Computed values

Within r2SCAN, orthorhombic Al₂InSc₈ [Immm] is found to have a net magnetic moment μ of 0.00 Bohr magnetons per atom.
Y6AgZn5 [Cmmm] was studied in r2SCAN, where its plasma frequency ω_p equals 3.42 eV, its rms electron group velocity at E_F equals 3.52 ×10⁵ m/s, its interconnect figure of merit ρλ equals 15.7 ×10⁻¹⁶ Ω m², its plasma frequency along the direction where it is lowest equals 3.15 eV, its highest plasma frequency ω_p in any direction equals 3.62 eV and its ρ_0λ along the best axis equals 14.5 ×10⁻¹⁶ Ω m².